{"formula": "NH₄NaPO₃F·H₂O", "sg": "#7", "xc": "r2SCAN+rVV10", "remark": "without LO-TO splitting", "top zone-centre optical mode [cm⁻¹]": 3595}
{"formula": "orthorhombic PdSe₂", "sg": "#61", "case": "p-type carriers", "xc": "HSE06 + SOC", "maximum S²σ/τ at 300 K [×10¹⁰ W/(m K² s)]": 8.0, "maximum S²σ/τ at 600 K [×10¹⁰ W/(m K² s)]": 19, "maximum S²σ/τ at 900 K [×10¹⁰ W/(m K² s)]": 30}
{"formula": "Bi₂Sn₂Se₅", "sg": "#164", "case": "conduction electrons", "xc": "HSE06 + SOC", "Seebeck coefficient at 900 K and a carrier concentration of 1e+18 cm⁻³ [μV K⁻¹]": 87, "Seebeck coefficient at 900 K and a carrier concentration of 1e+19 cm⁻³ [μV K⁻¹]": 57, "Seebeck coefficient at 900 K and a carrier concentration of 1e+20 cm⁻³ [μV K⁻¹]": -106}
{"formula": "CaRu2P2", "sg": "I4/mmm", "xc": "r2SCAN", "theoretical E_gap [eV]": 0.00}